Simulation summary

At the r2SCAN level, the (100) surface plane of Mo₄CrSi₃ [I4/mcm, tetragonal] (terminated by Mo over Si) shows a vertical relaxation of surface molybdenum (negative towards the centre of the slab) of -0.31 angstrom.
At the r2SCAN level, the (110) surface plane of CaIn₅O₈ [F4̄3m, cubic] (terminated by a half layer of O over a half layer of In, a half layer of O and CaIn₃O₄) shows a vertical relaxation of surface oxygen (negative towards the centre of the slab) of -0.75 angstrom.